DFT results

According to HSE, an O atom (bonded to 2 Si at 1.59 to 1.71 Å with an angle of 144°; 3.0 Å from the defect's centre; 1.6 Å into the amorphous SiO2 from the interface) at a regular Si-Si bond with added N (charge -1; 1.0 Å into the Si from the interface) in a stack of nitrided SiO₂ layer on (001)-oriented Si (remark: one small model of the interface) has an intrinsic-atomic-orbital (IAO) charge of O (ground state) of -0.91 e.
At the HSE level, an O atom (bonded to 2 Zr at 1.90 to 2.00 Å with an angle of 120°; 2.4 Å from the defect's centre; 0.2 Å into the amorphous SiO2 from the interface) at interstitial H (charge -1; 2.5 Å into the amorphous SiO2 from the interface) in a stack of amorphous ZrO2 on amorphous SiO2 (remark: one small model of the interface) shows an intrinsic-atomic-orbital (IAO) charge of O (ground state) of -0.74 e.
According to HSE, an O atom (bonded to 4 Zr at 2.06 to 2.38 Å; 3.3 Å from the defect's centre; 2.6 Å into the amorphous ZrO2 from the interface) at interstitial H (charge +1; 2.4 Å into the amorphous ZrO2 from the interface) in a stack of all-amorphous ZrO₂-on-Al₂O₃ stack (remark: one small model of the interface) has an intrinsic-atomic-orbital (IAO) charge of O (ground state) of -0.80 e.
According to HSE06 on HSE06+D3(BJ) geometries, an O atom (bonded to 2 Hf at 1.96 to 1.98 Å with an angle of 136°; 3.1 Å from the defect's centre; 2.1 Å into the amorphous HfO2 from the interface) at an O dangling bond (backed by three Hf) (charge -1; 2.0 Å into the amorphous HfO2 from the interface) in a stack of amorphous HfO2 on monolayer MoS2 (remark: one small model of the interface) has an intrinsic-atomic-orbital (IAO) charge of O (ground state) of -0.74 e.
According to HSE, an O atom (bonded to 1 Si at 1.70 Å and 2 Al at 1.90 to 1.96 Å; 2.7 Å from the defect's centre; 0.8 Å into the amorphous Al2O3 from the interface at the Si face (0001) of 4H-SiC) at interstitial H (charge -1; 2.8 Å into the amorphous Al2O3 from the interface at the Si face (0001) of 4H-SiC) in a stack of Al₂O₃/4H-SiC(0001) interface (remark: one small model of the interface; includes a wider rearrangement of the stack; atoms move off their sites) has an intrinsic-atomic-orbital (IAO) charge of O (ground state) of -0.85 e.
According to HSE, an O atom (bonded to 3 Si at 1.80 to 1.90 Å; 2.6 Å from the defect's centre; 0.4 Å into the 4H-SiC from the interface at the C face (000-1) of 4H-SiC) at a Si vacancy (charge +1; spin moment 1 μB; 1.4 Å into the 4H-SiC from the interface at the C face (000-1) of 4H-SiC) in a stack of SiO2 on the polar faces of 4H-SiC (remark: one small model of the interface; atoms move off their sites) has an intrinsic-atomic-orbital (IAO) charge of O (ground state) of -0.80 e.
At the HSE level, an O atom (bonded to 3 Al at 1.75 to 1.84 Å; 1.7 Å from the defect's centre; 2.2 Å into the amorphous Al2O3 from the interface) at an O vacancy (charge +2; 1.7 Å into the amorphous Al2O3 from the interface) in a stack of Al₂O₃ on In₀.₅Ga₀.₅As(001) (cation-term.) (remark: one small model of the interface; the alloy is an ordered stand-in) shows an intrinsic-atomic-orbital (IAO) charge of O (ground state) of -0.89 e.
According to HSE, an O atom (bonded to 1 Ga at 1.80 Å and 2 Zn at 1.91 to 2.00 Å; 0.8 Å from the defect's centre; 2.6 Å into the amorphous InGaZn4O7 from the interface) at an O vacancy (charge +2; 2.0 Å into the amorphous InGaZn4O7 from the interface) in a stack of all-amorphous HfO₂-on-InGaZn₄O₇ stack (remark: one small model of the interface; includes a wider rearrangement of the stack; atoms move off their sites) has an intrinsic-atomic-orbital (IAO) charge of O (ground state) of -1.12 e.
According to HSE, an O atom (bonded to 1 H at 1.01 Å, 1 Zn at 1.99 Å and 2 In at 2.21 to 2.29 Å; bonded to the added H; 4.0 Å into the amorphous In3GaZn2O8 from the interface) at interstitial H (charge +1; 3.2 Å into the amorphous In3GaZn2O8 from the interface) in a stack of all-amorphous HfO₂-on-In₃GaZn₂O₈ stack (remark: one small model of the interface) has an intrinsic-atomic-orbital (IAO) charge of O (ground state) of -0.87 e.
According to HSE, an O atom (bonded to 2 Ga at 1.88 to 1.89 Å and 1 Zn at 1.94 Å; 3.2 Å from the defect's centre; 1.1 Å into the amorphous InGaZnO4 from the interface) at an O vacancy with added S (charge 0; 0.3 Å into the amorphous Al2O3 from the interface) in a stack of amorphous Al2O3 on amorphous InGaZnO4 (remark: one small model of the interface; includes a wider rearrangement of the stack) has an intrinsic-atomic-orbital (IAO) charge of O (ground state) of -0.94 e.
At the HSE level, an O atom (bonded to 2 Al at 1.75 to 1.76 Å and 1 Hf at 2.11 Å; 2.4 Å from the defect's centre; 0.9 Å into the amorphous Al2O3 from the interface) at interstitial H (charge -1; 0.1 Å into the amorphous HfO2 from the interface) in a stack of all-amorphous HfO₂-on-Al₂O₃ stack (remark: one small model of the interface; includes a wider rearrangement of the stack) shows an intrinsic-atomic-orbital (IAO) charge of O (ground state) of -0.85 e.
According to HSE, an O atom (bonded to 1 Si at 1.54 Å and 1 Ga at 1.85 Å with an angle of 155°; 2.6 Å from the defect's centre; 1.0 Å into the amorphous SiO2 from the interface at the Ga face (0001) of GaN) at an O vacancy (charge +2; 0.7 Å into the amorphous SiO2 from the interface at the Ga face (0001) of GaN) in a stack of SiO₂/GaN structure with polar interfaces (remark: one small model of the interface) has an intrinsic-atomic-orbital (IAO) charge of O (ground state) of -0.84 e.